DFT results

Formula; System; Functional; Remark; E_ads of the molecule (negative = bound) [eV]
bare TiN(100); "MoO2Cl2 adsorbed on a full inhibitor layer of butanoic acid (bound by nPrCOOH → C4H7O2* + ½ H2; 5.6 per nm²), less one molecule per cell,, 1.78 nm² cell"; r2SCAN+rVV10; "not checked against measurements; it binds more strongly between the inhibitors; the adsorbed precursor is ionized, so this holds only at about one per cell"; -0.79
clean ruthenium (0001) surface; "tris(acetylacetonato)ruthenium adsorbed on a full inhibitor layer of butanethiol (bound by BuSH → C4H9S* + ½ H2; 5.7 per nm²), slab cell with a surface area of 1.57 nm²"; r2SCAN+rVV10; not checked against measurements; -0.77
clean tungsten (110) surface; "dichlorobis(cyclopentadienyl)hafnium adsorbed on a full inhibitor layer of butanethiol (bound by BuSH → C4H9S* + ½ H2; 6.1 per nm²), less one molecule per cell,, slab cell with a surface area of 1.48 nm²"; rev-vdW-DF2//r2SCAN+rVV10; "not checked against measurements; the reference layer relaxed to a lower form"; -0.56
a-HfO2 slab with 6.7 surface OH per nm²; "HfCl4 adsorbed on a full inhibitor layer of 1,2,4-triazole (bound by triazole + OH* → C2H2N3* + H2O; 4.2 per nm²), slab cell with a surface area of 1.19 nm²"; optB88-vdW//r2SCAN+rVV10; "not checked against measurements; one patch of a glass that a learned potential made"; -1.45
amorphous SiO2 with 4.1 OH per nm²; "dicarbonyl(cyclopentadienyl)(ethyl)ruthenium adsorbed on a full inhibitor layer of bis(dimethylamino)dimethylsilane (bound by SiMe2(NMe2)2 + H* → SiC4H12N* + C2H7N; 2.1 per nm²), less one molecule per cell,, 1.45 nm² cell"; optB88-vdW//r2SCAN+rVV10; "not checked against measurements; one patch of a glass that a learned potential made; the reference layer relaxed to a lower form; the slab has a lower form"; -1.02
clean copper (111) surface; "tricarbonyl(trimethylenemethane)ruthenium adsorbed on a full inhibitor layer of 1,2,4-triazole (bound by triazole → C2H2N3* + ½ H2; 5.4 per nm²), less one molecule per cell,, slab cell with a surface area of 1.48 nm²"; r2SCAN+rVV10; "not checked against measurements; the inhibitors move aside, over an unknown barrier"; -0.61